{"formula": "TiBaN2", "sg": "I-42d", "xc": "SOGGA", "formation energy [eV atom⁻¹]": -1.3}
{"formula": "BaGeAs2O8", "sg": "C2/m", "xc": "MACE-MPA-0 (machine-learned potential)", "formation energy [eV atom⁻¹]": -1.9}